Calculated properties

formula	symmetry	system	theory	remark	result
cubic diamond (carbon)	-	substitutional iridium atom, 1E20 defects/cc, defect charge -1, free-carrier scattering off	HSE06 (partly with r2SCAN force constants) + T-matrix and Boltzmann transport	the same calculation in r2SCAN missed its lab check on dopants that give free carriers; from a small supercell, whose images affect the defect strongly; the force constants are rough	average phonon-defect scattering rate at 4 THz due to force-constant changes only 1.5 ns⁻¹; average phonon-defect scattering rate at 6 THz due to force-constant changes only 9.6 ns⁻¹; average phonon-defect scattering rate at 8 THz due to force-constant changes only 45 ns⁻¹; average phonon-defect scattering rate at 12 THz due to force-constant changes only 270 ns⁻¹; average phonon-defect scattering rate at 16 THz due to force-constant changes only 180 ns⁻¹; average phonon-defect scattering rate at 24 THz due to force-constant changes only 110 ns⁻¹
hexagonal indium nitride	-	yttrium-for-indium substitution, neutral defects at 1e20 cm⁻³	HSE06 (partly with r2SCAN force constants) + T-matrix and Boltzmann transport	the same calculation in r2SCAN missed its lab check	average phonon-defect scattering rate at 0.5 THz due to force-constant changes only 0.015 ns⁻¹; average phonon-defect scattering rate at 1 THz due to force-constant changes only 0.22 ns⁻¹; average phonon-defect scattering rate at 1.5 THz due to force-constant changes only 1.1 ns⁻¹; average phonon-defect scattering rate at 2 THz due to force-constant changes only 3.8 ns⁻¹; average phonon-defect scattering rate at 3 THz due to force-constant changes only 12 ns⁻¹; average phonon-defect scattering rate at 4 THz due to force-constant changes only 4.2 ns⁻¹
indium gallium zinc oxide	R3m, No. 160	vanadium-for-indium substitution, ordered cell, 1 × 10²⁰ defects per cm³, each with charge +1 and 1 unpaired spin, no phonon scattering by free carriers	PBEsol (partly with r2SCAN force constants) + T-matrix and Boltzmann transport	the same calculation in r2SCAN missed its lab check on dopants that give free carriers; the defect's scattering is probably a little low; leaves out scattering by the defect's spin or reorientation; the change in the bonds probably reaches beyond the atoms calculated; the real, disordered material conducts heat much less well; sensitive to a small gap between the defect's levels	average phonon-defect scattering rate at 0.5 THz due to force-constant changes only 0.021 ns⁻¹; average phonon-defect scattering rate at 1 THz due to force-constant changes only 0.35 ns⁻¹; average phonon-defect scattering rate at 1.5 THz due to force-constant changes only 2.3 ns⁻¹; average phonon-defect scattering rate at 2 THz due to force-constant changes only 39 ns⁻¹; average phonon-defect scattering rate at 3 THz due to force-constant changes only 34 ns⁻¹; average phonon-defect scattering rate at 4 THz due to force-constant changes only 57 ns⁻¹
4H-silicon carbide	P63mc, No. 186	palladium-for-carbon substitution, 4H, hexagonal carbon site, neutral charge state, defect density 1e20 cm⁻³	PBEsol (partly with r2SCAN force constants) + T-matrix and Boltzmann transport	the same calculation in r2SCAN missed its lab check; from a small supercell, whose images affect the defect strongly	average phonon-defect scattering rate at 2 THz due to force-constant changes only 0.53 ns⁻¹; average phonon-defect scattering rate at 3 THz due to force-constant changes only 3.4 ns⁻¹; average phonon-defect scattering rate at 4 THz due to force-constant changes only 17 ns⁻¹; average phonon-defect scattering rate at 6 THz due to force-constant changes only 180 ns⁻¹; average phonon-defect scattering rate at 8 THz due to force-constant changes only 150 ns⁻¹; average phonon-defect scattering rate at 12 THz due to force-constant changes only 110 ns⁻¹